| Compound | Symmetry | Method | net spin moment [μB per atom] |
|---|---|---|---|
| orthorhombic In₂SnO₂ | Pbcm, orthorhombic | r2SCAN+rVV10 | 0.00 |